Simulation summary

With DFT-r2SCAN, we obtain for bismutocolumbite (BiNbO4) a B/G ratio of 2.54, a longitudinal elastic wave velocity (vl) of 4.31 km s⁻¹, a vt of 2.19 km s⁻¹, an average speed of sound of 2.46 km s⁻¹, a TD of 303 K and a minimal lattice thermal conductivity (k_min) of 0.83 W m⁻¹ K⁻¹.

Calculations on Hf3NiRhPdAl3 (space group P-6) with DFT-r2SCAN (remark: metallic, and in good metals electrons carry most of the heat) yield a B/G ratio of 2.16, a longitudinal elastic wave velocity (vl) of 5.11 km s⁻¹, a vt of 2.74 km s⁻¹, an average speed of sound of 3.06 km s⁻¹, a TD of 357 K and a minimal lattice thermal conductivity (k_min) of 0.91 W m⁻¹ K⁻¹.

With DFT-r2SCAN, we obtain for Rh4Si3As (space group Pm) (remark: metallic, and in good metals electrons carry most of the heat) a B/G ratio of 2.03, a longitudinal elastic wave velocity (vl) of 6.28 km s⁻¹, a vt of 3.43 km s⁻¹, an average speed of sound of 3.82 km s⁻¹, a TD of 469 K and a minimal lattice thermal conductivity (k_min) of 1.2 W m⁻¹ K⁻¹.

Calculations on YbRe2 (space group P63/mmc) with DFT-r2SCAN (remark: metallic, and in good metals electrons carry most of the heat) yield a B/G ratio of 3.38, a longitudinal elastic wave velocity (vl) of 4.17 km s⁻¹, a vt of 1.92 km s⁻¹, an average speed of sound of 2.16 km s⁻¹, a TD of 246 K and a minimal lattice thermal conductivity (k_min) of 0.65 W m⁻¹ K⁻¹.

As measured, RbF (Fm-3m) has a longitudinal speed of sound of 3.416 km/s (rock salt, 295 K, Hill average of single-crystal constants, ultrasonic pulse), a transverse speed of sound of 1.82 km/s (rock salt, polycrystal) and a Debye temperature of 212 K (NaCl structure, 298 K, from elastic constants, from room-temperature elastic constants). Calculations on rock-salt RbF with DFT-r2SCAN yield a B/G ratio of 2.15, a longitudinal elastic wave velocity (vl) of 3.56 km s⁻¹, a vt of 1.91 km s⁻¹, an average speed of sound of 2.13 km s⁻¹, a TD of 225 K and a minimal lattice thermal conductivity (k_min) of 0.52 W m⁻¹ K⁻¹.

With r2SCAN+rVV10, we obtain for La6Au2ON (space group P21/c) (remark: metallic, and in good metals electrons carry most of the heat) a B/G ratio of 2.77, a longitudinal elastic wave velocity (vl) of 3.65 km s⁻¹, a vt of 1.80 km s⁻¹, an average speed of sound of 2.02 km s⁻¹, a TD of 205 K and a minimal lattice thermal conductivity (k_min) of 0.47 W m⁻¹ K⁻¹.

Calculations on BaSO3 (space group Pm) with DFT-r2SCAN yield a B/G ratio of 2.91, a longitudinal elastic wave velocity (vl) of 4.19 km s⁻¹, a vt of 2.04 km s⁻¹, an average speed of sound of 2.29 km s⁻¹, a TD of 266 K and a minimal lattice thermal conductivity (k_min) of 0.70 W m⁻¹ K⁻¹.

With DFT-r2SCAN, we obtain for Nb2RhIr (space group P4/mmm) (remark: metallic, and in good metals electrons carry most of the heat) a B/G ratio of 2.72, a longitudinal elastic wave velocity (vl) of 5.48 km s⁻¹, a vt of 2.72 km s⁻¹, an average speed of sound of 3.05 km s⁻¹, a TD of 363 K and a minimal lattice thermal conductivity (k_min) of 0.97 W m⁻¹ K⁻¹.

With DFT-r2SCAN, we obtain for Sr3Au4Zn2 (space group C2/m) (remark: metallic, and in good metals electrons carry most of the heat) a B/G ratio of 2.59, a longitudinal elastic wave velocity (vl) of 3.09 km s⁻¹, a vt of 1.56 km s⁻¹, an average speed of sound of 1.75 km s⁻¹, a TD of 179 K and a minimal lattice thermal conductivity (k_min) of 0.41 W m⁻¹ K⁻¹.

With DFT-r2SCAN, we obtain for Zr4Co2Zn5 (space group P2/m) (remark: metallic, and in good metals electrons carry most of the heat) a B/G ratio of 2.78, a longitudinal elastic wave velocity (vl) of 4.66 km s⁻¹, a vt of 2.30 km s⁻¹, an average speed of sound of 2.58 km s⁻¹, a TD of 298 K and a minimal lattice thermal conductivity (k_min) of 0.78 W m⁻¹ K⁻¹.

Calculations on V5Ru6Zn (space group Cmmm) with DFT-r2SCAN (remark: metallic, and in good metals electrons carry most of the heat) yield a B/G ratio of 2.33, a longitudinal elastic wave velocity (vl) of 6.45 km s⁻¹, a vt of 3.37 km s⁻¹, an average speed of sound of 3.78 km s⁻¹, a TD of 474 K and a minimal lattice thermal conductivity (k_min) of 1.3 W m⁻¹ K⁻¹.

With DFT-r2SCAN, we obtain for ZrFeAl3 (space group Pnma) (remark: metallic, and in good metals electrons carry most of the heat) a B/G ratio of 1.64, a longitudinal elastic wave velocity (vl) of 6.54 km s⁻¹, a vt of 3.79 km s⁻¹, an average speed of sound of 4.21 km s⁻¹, a TD of 493 K and a minimal lattice thermal conductivity (k_min) of 1.2 W m⁻¹ K⁻¹.